Crystal; Symmetry; System; Theory; Result
monoclinic Fe1 Nb1 Te3; P21/m; -; r2SCAN+rVV10; "mean phonon frequency 139 cm-1; Debye temperature of the mean phonon frequency 266 K; widest phonon gap 15 cm-1; zero point energy 25.8 meV/atom; isochoric specific heat at 298 K 0.225 J/(g K)"
tetragonal O4 Sb1 V1; I41md; at 600 kelvin; r2SCAN; "cubic forces at classical thermal displacements percent of harmonic 19; four phonon percent of heat carrying phonons scattering 4; tunnelling percent of conductivity 4"